Calculated properties

Formula & System & Theory & Remark & λ$_{eff}$ [Å] \\
\hline
a shorted capacitor of polar (Pca21) Hf0.5Zr0.5O2 (001) between Ti-ended TiN(111) electrodes & 8 cation planes thick, ordered alloy, rock-salt TiN strained to fit the film, abrupt single-domain model, polarization counted from cubic fluorite, with 1 O removed for each outermost cation at its top interface, at the bottom electrode & r2SCAN+rVV10 & this method missed its lab check; a band edge is near the Fermi level in r2SCAN+rVV10, so carriers may spill into the film; includes any change in the interface's bonding & 0.041 \\